DFT results

formula & symmetry & functional & result \\
\hline
Ag1 Br5 Mg1 Tl2 & #36 & r2SCAN+rVV10 & Tl 6s electron count per atom (filled states) 1.9; occupied Tl 6s band center relative to the valence band maximum -3.80 eV; Tl 6p electron count per atom (filled states) 0.9; Ag 4d electron count per atom (filled states) 9.9; occupied Ag 4d band center relative to the valence band maximum -2.24 eV; Br 4p electron count per atom (filled states) 5.5 \\
HBr phase III & Cmc21 & r2SCAN+SOC & valence-band spin splitting 0.00 meV; conduction-band spin splitting 0.00 meV; spin-splitting strength α in the conduction band 0.14 eV Å \\
C15H12N4OS & #2 & r2SCAN+rVV10 & N 2p electron count per atom (filled states) 3.6; occupied N 2p band center relative to the valence band maximum -5.43 eV; S 3p electron count per atom (filled states) 3.9; occupied S 3p band center relative to the valence band maximum -4.41 eV \\
Ba3 Fe1 O6 Sb2 & #12 & r2SCAN+U & distance between the nearest antimony and oxygen atoms 2.01 angstrom; distance between the nearest iron and oxygen atoms 2.05 angstrom; distance between the nearest barium and oxygen atoms 2.79 angstrom \\
Zr2Te3 & P21/m & r2SCAN+rVV10 & density of states at the Fermi energy 0.21 per eV per atom \\
Fe1 Pd2 Pt5 & #139 & r2SCAN meta-GGA & site-projected magnetic moment of Fe 3.57 μ_B; site-projected magnetic moment of Pd 0.29 μ_B \\
NaAcOSe & P4/nmm & r2SCAN shifted to the HSE06 gap & photon energy at which the direct absorption coefficient reaches 1 μm⁻¹ 3.48 eV; computed absorption edge offset above Eg 0.03 eV; photon energy at which the direct absorption coefficient reaches 10 μm⁻¹ 4.04 eV; direct-transition absorption coefficient α(589 nm) 0.00 per μm; ideal PCE at 0.5 μm absorber thickness (direct transitions only) 1.3 % \\
As2 Sn3 Te6 & #166 & r2SCAN+rVV10 & ΔE_hull 34 meV per atom; E_coh 3.00 eV/atom; ρ_calc 6.44 g/cm³; ΔHf (incl. SOC) -0.120 eV/atom \\
FeCH3PO3·H2O & P21 & r2SCAN+rVV10 & highest spin moment in any atom-centred sphere 3.37 μ_B; avg. spin splitting (VBM − 1 eV to VBM) 0.004 eV; avg. spin splitting (CBM to CBM + 1 eV) 0.005 eV \\
Ta2NiRh5 & Pbam & r2SCAN meta-GGA & total magnetic moment per atom 0.0 Bohr magnetons per atom \\
C16H20BrN & P21 & r2SCAN+SOC & r2SCAN band gap with spin-orbit coupling 3.70 eV \\
Ag12ZnAl3 & P4/mmm & r2SCAN meta-GGA & density of states at the Fermi energy 0.29 per eV per atom \\
N1 Ru1 Y3 & #63 & r2SCAN meta-GGA & d ln μ/d ln V of the magnetic moment μ 1.25; bulk modulus B 102 GPa \\
Cu2 Hg1 S1 Se3 Si1 & #8 & r2SCAN meta-GGA & average Bader volume of Cu 14.8 Å3; average Bader volume of Hg 25.1 Å3; average Bader volume of Si 8.6 Å3; average Bader volume of Se 28.2 Å3; average Bader volume of S 25.1 Å3 \\
Mg1 N6 Si2 Sr4 & #70 & r2SCAN meta-GGA & electron mass parallel to the a-axis 0.34 m0; b-axis electron effective mass 0.41 m0; electron effective mass along [001] 0.44 m0 \\
Ca2 Cu3 Ga4 Mg1 & #115 & r2SCAN meta-GGA & interband contribution to ε2 at 3 eV 7.6; interband contribution to ε2 at 5 eV 5.0 \\